borosilicate glass with four B to 15 Si (modelled as Si30B8O72), reaction B-O + NH3 → B-NH2 + H-O of one molecule with one B-O bond, at one 1.37 Å bond picked for a low transition state, with the attacked B bonded to 3 O, and the leaving O to 1 B and 1 Si at an angle of 124° to the bond | r²SCAN+rVV10 (remark: not checked against measurements; the glass is a bond-switching model) | reactant complex energy with respect to the isolated molecule and the empty glass: -1.06 eV
lone Ru atom on free-standing graphene with a single C vacancy, strained by +6% biaxially | rev-vdW-DF2 on r²SCAN+rVV10 geometries (remark: the same calculation in r2SCAN+rVV10 missed its lab check) | depth of the deepest binding site below the free-atom energy (positive if bound): 10.23 eV | ETS − E_free atom for penetration through the sheet: -8.59 eV | energy at the global minimum site vs. adatom on the pristine sheet: -7.68 eV | saddle-point energy for permeation through the sheet, relative to an adatom on the pristine sheet: -6.04 eV
single adatom of Mo on Cu(111) with one quarter of its top-layer sites taken by Au | PBEsol (remark: the same calculation in r2SCAN+rVV10 missed its lab check on metal adatoms; the added element's arrangement is assumed) | adatom binding energy relative to the free atom (negative = bound): -2.928 eV
Al-terminated γ-TiAl(110) bearing a CH₃C adlayer, surface cell area 1.37 nm² | optB88-vdW//rev-vdW-DF2 (remark: not checked against measurements) | mean formation energy per adsorbate at 0.7 per nm², against CH₄(g) and H₂(g): 1.43 eV | mean formation energy per adsorbate at 2.9 per nm², against CH₄(g) and H₂(g): 1.42 eV | mean formation energy per adsorbate at 4.4 per nm², against CH₄(g) and H₂(g): 1.57 eV | mean formation energy per adsorbate at 5.8 per nm², against CH₄(g) and H₂(g): 1.72 eV | mean formation energy per adsorbate at 7.3 per nm², against CH₄(g) and H₂(g): 1.84 eV
c-silicon, substitutional O impurity (OSi) | r²SCAN with HSE06 band edges (remark: a less sure level) | E(-/0) - E_VBM: 0.89 eV | E_CBM - E(-/0): 0.25 eV; vs experiment: Si (Fd-3m): defect level above the valence band = 0.03 eV (for O, acceptor), defect level below the conduction band = 0.16 eV (for O, acceptor (-/0), off-centre substitutional site)
substitutional H on an O site (H_O) in amorphous InGaZnO₄ quenched at 270 K/ps, defect charge 0, H bridging Ga and Zn at 1.71 and 1.76 Å respectively, H to nearest O 2.60 Å | r²SCAN (remark: a learned potential made the glass) | q_Bader(H): -0.46 e
RuAl(110) slab, initially bare, with Cl surface coverage of 1.0 atoms per square nanometre, 1.00 nm² surface cell | RPBE//r²SCAN+rVV10 (remark: r2SCAN+rVV10 missed its lab check on level shifts; r2SCAN+rVV10's magnetism here may be an artefact) | WF: 4.66 eV | change in work function from the unmodified surface: 0.07 eV
Si dangling bond (backed by two Si and one Ge) with added Cl near the interface of HfO2/SiO2 on Si0.75Ge0.25(001) strained to Si, 0.5 Å into the Si₀.₇₅Ge₀.₂₅ from interface 1, its upper (001) face against SiO₂ | HSE06 (remark: one site in one model; the site was built around H, so may be tight; a lower structure may be missing; not checked against measurements) | binding energy of Cl relative to a free Cl atom (positive if bound), charge state 0 before and after binding: 4.04 eV | energy cost of removing the bound Cl as a free atom with the Fermi energy at the valence band edge Ev of Si₀.₇₅Ge₀.₂₅: 4.04 eV | energy cost of removing the bound Cl as a free atom with EF at mid-gap of Si₀.₇₅Ge₀.₂₅: 4.04 eV | Eb vs. free Cl atom (EF = Ec of Si₀.₇₅Ge₀.₂₅, > 0 if bound): 3.70 eV
m-hafnium dioxide, Rh replacing Hf (RhHf), total magnetic moment 1 μB for q = 0 and 0 μB for q = -1 | HISS (remark: the host also self-traps holes; from an extrapolated curve; such barriers missed their lab check, and real ones can be far lower) | height of the crossing point above the initial-state minimum in the configuration coordinate diagram, hole capture at q = -1: 0.53 eV
amorphous SiO2 with 4.1 OH per nm², band of the antisymmetric deformation of CH3 bonded to N (the higher in wavenumber of 2 such; 2 modes per cell) at the reacting site after the step O-H* + O-Hf(NEtMe)3* → (O)2Hf(NEtMe)2* + HNEtMe (earlier: Hf(NEtMe)4 binds at O-H and loses NEtMe as HNEtMe), 1.5 nm² cell | r²SCAN+rVV10 (remark: such values missed their lab check in r2SCAN+rVV10; one small patch, and a learned potential made the glass; the product may have lower forms) | harmonic frequency ω of the band's lowest-frequency mode: 1499 cm⁻¹ | ω_harm (highest mode of the band): 1505 cm⁻¹
Cr(CO)₆ adsorbed on the hydroxylated (0001) surface of α-Al₂O₃, with 15.3 bridging OH groups per nm², 0.73 intact molecules per nm² | ωB97M-V//r²SCAN+rVV10 (remark: not checked against measurements) | energy of adsorption, negative when adsorption is favorable: -0.47 eV
*MoO₂F₂ → *MoOF₂ + *O over Mo(111) | r²SCAN+rVV10//rev-vdW-DF2 (remark: this method puts whole depositions too far uphill) | surface reaction energy ΔE, each adsorbate in its own cell: -0.02 eV
bare CoSi2(111), ending in a Si-Co-Si trilayer, surface Si atom (bonded to 4 Co and 2 Si, and to C of the adsorbate; 1.0 Å below the adsorbate-free surface's top heavy atom) beside reacted CF (split into C (on Si) and F (on Si)), coverage 0.91 per nm² | r²SCAN+rVV10 (remark: other products may be lower) | shortest Si–Co bond length: 2.28 Å | largest bond length d(Si–Co): 2.54 Å | shortest Si-Si bond distance: 2.52 Å | longest Si-Si bond distance: 2.58 Å | surface–adsorbate Si–C bond length: 1.90 Å
F-decorated Ge dangling-bond defect (two Ge-Ge back bonds, one Ge-O back bond) close to the Ge(001)-SiO₂ interface, 0.6 Å deep in Ge, measured from interface 1 | HSE06 (remark: one site in one model) | spin-only total magnetic moment of the supercell, charge state 0: 0.00 Bohr magnetons | nearest-neighbour distance of the F atom (F–Ge), q = 0: 1.759 Å | IAO partial charge on F (charge state 0): -0.54 e
bare AlN(10-10), surface Al atom (bonded to 3 N, and to O of the adsorbate; 0.1 Å above the adsorbate-free surface's top heavy atom) beside reacted MeOH (split into CH3O (on Al) and H (on N)), coverage 1.08 per nm² | r²SCAN on r²SCAN+rVV10 geometries (remark: other products may be lower) | Bader charge on Al in the ground state: 2.43 e | Bader charge of Al with the core hole (hole charge included): 2.78 e
cleavage of the Si-N bond in SiF₃-NHSiH₃ (Si3N4 cluster model) by aqueous F⁻ in the presence of NH₄⁺, associative reaction path, 1 M etchant as a preformed complex, 3 added explicit waters | LC-ωPBE-D3(BJ)/SMD//B3LYP-D4 (remark: this method missed its lab check) | free energy of the pre-reaction complex with respect to the isolated reactants at 25 °C: 18.6 kJ mol⁻¹ | ΔG of TS1 for Si-F bond formation at 25 °C with respect to the separate reactants: 20.7 kJ mol⁻¹ | G(first intermediate, adduct) − G(separated reactants) at 25 °C: -28.9 kJ mol⁻¹ | G(INT2, adduct) − G(separated reactants) at 25 °C: 7.1 kJ mol⁻¹ | Gibbs energy ΔG of transition state 3 (hydrogen transfer step) with respect to infinitely separated reactants at 25 °C: 5.1 kJ mol⁻¹ | relative Gibbs energy of intermediate 3 (adduct, 25 °C, separated reactants = 0): -26.2 kJ mol⁻¹
gas-phase electron-impact dissociative ionization HCO + e⁻ → H⁺ + CO + 2e⁻ | PBE0-D3(BJ)//ωB97X-D3(BJ) (remark: not checked against measurements) | 0 K thermochemical threshold energy: 14.50 eV
aqueous-phase Si–F cleavage through NH₃ attack on a Si(SiH₃)₃–F cluster representing silicon after halogen etching, plus 3 explicit H2O, etchant conc. 1 M, proceeding associatively | PBE0-D3(BJ)/SMD//B3LYP-D4 (remark: this method missed its lab check) | free energy of the pre-reaction complex with respect to the isolated reactants at 25 °C: 28.7 kJ mol⁻¹ | ΔG of TS1 for Si-N bond formation at 25 °C with respect to the separate reactants: 52.2 kJ mol⁻¹ | free energy of the adduct intermediate relative to the isolated reactants at 25 °C: 28.1 kJ mol⁻¹ | relative free energy of TS2 at 25 °C (Si-F cleavage, separated reactants taken as zero): 75.4 kJ mol⁻¹ | Gibbs free energy change from the separated reactants to the product complex at 25 °C: 48.7 kJ mol⁻¹
the gas-phase dissociation HfHF3 → HfF3 + H | B2GP-PLYP-D3(BJ)//ωB97X-D3(BJ) (remark: not checked against measurements) | BDE at 0 K: 3.32 eV
reaction TaNBr* + H* → TaN* + HBr* on N-terminated ε-TaN(10-11) | r²SCAN+rVV10//rev-vdW-DF2 (remark: the same calculation in rev-vdW-DF2 missed its lab check; probably too high; only an estimate, as no saddle converged) | E_act vs. separately adsorbed reactants: 3.41 eV
interstitial oxygen in amorphous indium gallium zinc oxide (In:Ga:Zn = 1:4:1), peroxide configuration when the defect charge is 0, one O coordinated by two Ga (1.92, 1.95 Å), the other by Ga (2.03 Å) and Zn (2.06 Å) | HISS (remark: a learned potential made the glass; not checked against measurements, and a related check on crystals missed; one site in one model) | E_CBM - E(2-/0): 1.37 eV | E(2-/0) - E_VBM: 2.62 eV
a-InGaZnO (In:Ga:Zn = 1:3:2), O atom (neighbours Ga at 1.83 Å (which has 4 O), Ga at 1.85 Å (4 O), Zn at 1.94 Å (5 O); 2.35 Å from the defect) at interstitial H (charge -1; as H on metal; nearest metals Zn at 1.6 Å, In at 2.1 Å, Ga at 2.4 Å, Ga at 3.1 Å and Ga at 3.2 Å) | LAK on r²SCAN geometries (remark: such values missed their lab check; a learned potential made the glass; usually not the lowest form at this charge; includes a lasting rearrangement of the glass) | NQCC C_Q for ¹⁷O: 4.55 MHz | asymmetry parameter η of the electric field gradient tensor: 0.85
amorphous Ti₃₇Al₂₇C₃₆, no spin polarization, coordination shell cut off at Σr_cov + 0.45 Å | r²SCAN (remark: a learned potential made the glass) | mean number of Al neighbours of Al: 2.96 | mean number of C neighbours of Al: 1.47 | mean number of Ti neighbours of Al: 4.70 | mean number of Al neighbours of C: 1.10 | mean number of C neighbours of C: 0.45 | mean number of Ti neighbours of C: 4.58
gas-phase ion-pair formation e⁻ + GeCl2(NEt2) → GeCl(NEt2)⁺ + Cl⁻ + e⁻ | r²SCAN-D4//ωB97X-D3(BJ) (remark: not checked against measurements) | 0 K thermochemical threshold energy: 6.60 eV